* cubic GaLi2Pd (space group F-43m, #216): PBEsol density of states within about 0.2 eV of the Fermi energy 0.356 states/eV per atom, average vF 8.670 10⁵ m/s, Voigt–Reuss–Hill shear modulus 31.56 GPa, isotropic Young's modulus in the Voigt–Reuss–Hill (VRH) scheme 83.32 GPa, elastic tensor component C11 93.90 GPa, elastic tensor component C12 68.86 GPa
* hexagonal HSeY (space group P-6m2, #187), +2.4% uniaxial strain parallel to [11-20]: MACE-MPA-0+D3(BJ) (machine-learned potential) V/N 16.6 Å³/atom